Zn$_4$MnTe$_5$(30$\bar{2}$) surface (Cm), Zn$_4$MnTe$_5$-terminated, with Zn$_4$MnTe$_5$ beneath, from the bulk band edges
functional: r2SCAN+rVV10
conduction band minimum below the vacuum level: 3.51 eV

Sn$_2$TeS$_3$ (C2/m), hydrogen interstitial ($\mathrm{H_{i}}$), defect formation energy minimized over growth conditions
functional: r2SCAN+rVV10 with HSE06 band edges
formation energy in the +1 charge state with the Fermi level at the valence band maximum: 0.21 eV
formation energy in the 0 charge state with the Fermi level at the valence band maximum: 1.24 eV
formation energy in the -1 charge state with the Fermi level at the valence band maximum: 2.80 eV

BaSr$_2$ZnO$_4$(130) surface (Cmcm), terminated by a half layer of Zn, with Ba beneath
functional: r2SCAN
surface energy: 0.61 J m⁻²

Y$_2$Co$_7$ (R$\bar{3}$m), neutral vacancy on the yttrium sublattice ($\mathrm{V_{Y}}$), 6c site (0, 0, 0.35), under Y-rich conditions
functional: r2SCAN
remark: Another defect let the crystal relax to a form that is 4 meV per atom lower, so the crystal may be unstable, though in a metal so small a gain may come from the sampling of k-points
defect formation energy without geometry optimisation: 2.74 eV
change in total magnetic moment: 1.9 μ_B